{"compound": "orthorhombic (Pca2_1) Hf₀.₅Zr₀.₅O₂(001) ferroelectric capacitor with Ti-terminated TiN(111) electrodes at zero bias", "system": "8 cation planes thick, ordered alloy, rock-salt TiN strained to fit the film, abrupt single-domain model, polarization counted from cubic fluorite, with Hf in place of all the outermost cations at its top interface, polarized toward the top interface", "method": "PBEsol on r²SCAN+rVV10 geometries", "remark": "not checked against measurements; the reference film became distorted at an interface", "top-interface CBO shift from the stoichiometric-interface value [eV]": 0.56}